When ScTiRuO6 (space group P312) is calculated with r2SCAN+U, the spin-spiral energy gain over the lowest collinear state is 2.3 meV per magnetic atom, the turn angle per unit length of the magnetic spiral is 587 ° per nm, the pitch length of the magnetic spiral is 6 Å and the departure from collinearity between the closest mutually rotated neighbouring moments in the spiral is 24 deg.
When rutile manganese dioxide is calculated with r2SCAN+U, the spin-spiral energy gain over the lowest collinear state is 1.0 meV per magnetic atom, the turn angle per unit length of the magnetic spiral is 233 ° per nm, the pitch length of the magnetic spiral is 15 Å and the departure from collinearity between the closest mutually rotated neighbouring moments in the spiral is 67 deg.